Calculated properties

crystal	space group	system	method	remark	result
sillenite bismuth silicon oxide	-	wavelength: 248, thickness: 2000, diameter: 50, bias: 3, gap: HSE06, bands: semilocal	a photodiode's simulation (drift-diffusion, with HSE06's gap and AMSET on r²SCAN's bands)	-	photodiode bandwidth 0.77 GHz; quantum efficiency at 248 nm 100 %; bandwidth-efficiency product 0.77 GHz; saturation current density 148.0 A/cm²
Ca3 Pb1 Se4	Pm-3m	wavelength: 980, thickness: 1000, diameter: 20, bias: 1, gap: HSE06, bands: hse06	a photodiode's simulation (drift-diffusion, with HSE06's gap and carriers and r²SCAN+rVV10's spectrum)	-	photodiode bandwidth 22.88 GHz; quantum efficiency at 980 nm 100 %; bandwidth-efficiency product 22.87 GHz; saturation current density 1282.7 A/cm²
C32 Si31 Ti1	P-43m	wavelength: 355, thickness: 2000, diameter: 80, bias: 5, gap: HSE06, bands: semilocal	a photodiode's simulation (drift-diffusion, with HSE06's gap and AMSET on r²SCAN's bands)	-	photodiode bandwidth 12.90 GHz; quantum efficiency at 355 nm 100 %; bandwidth-efficiency product 12.85 GHz; saturation current density 1745.2 A/cm²
Hf1 O4 Sn1	Cmmm	-	a photodiode's simulation (drift-diffusion, with HSE06's gap and AMSET on r²SCAN's bands)	-	photodiode bandwidth 6.51 GHz; bandwidth-efficiency product 6.51 GHz; saturation current density 882.1 A/cm²; quantum efficiency at 193 nm 100 %
zinc-blende InP	F-43m	wavelength: 670, thickness: 2000, diameter: 20, bias: 3, gap: HSE06, bands: semilocal, shift: 0.35	a photodiode's simulation (drift-diffusion from r²SCAN and HSE06, with an input set by hand)	with an input set by hand	photodiode bandwidth 32.24 GHz; quantum efficiency at 670 nm 98 %; bandwidth-efficiency product 31.74 GHz; saturation current density 4446.2 A/cm²
ordered Ba0.8Sr0.2O	Cmcm	wavelength: 248, thickness: 2000, diameter: 80, bias: 5, gap: HSE06, bands: semilocal	a photodiode's simulation (drift-diffusion, with HSE06's gap and AMSET on r²SCAN's bands)	-	photodiode bandwidth 1.18 GHz; quantum efficiency at 248 nm 100 %; bandwidth-efficiency product 1.18 GHz; saturation current density 527.1 A/cm²
ZrW2O8	C2/m	wavelength: 193, thickness: 1200, diameter: 40, bias: 3, gap: HSE06, bands: semilocal	a photodiode's simulation (drift-diffusion, with HSE06's gap and AMSET on r²SCAN's bands)	-	photodiode bandwidth 2.81 GHz; quantum efficiency at 193 nm 100 %; bandwidth-efficiency product 2.81 GHz; saturation current density 465.0 A/cm²
Ge3 N2 O3	Pbam	wavelength: 248, thickness: 2000, diameter: 50, bias: 3, gap: HSE06, bands: semilocal	a photodiode's simulation (drift-diffusion, with HSE06's gap and AMSET on r²SCAN's bands)	-	photodiode bandwidth 4.79 GHz; quantum efficiency at 248 nm 100 %; bandwidth-efficiency product 4.79 GHz; saturation current density 476.4 A/cm²